Calculated properties

| formula | symmetry | theory | enthalpy of formation [eV per atom] |
|---|---|---|---|
| ordered Hf0.5Zr0.5Cu | Cm | r2SCAN meta-GGA | -0.14 |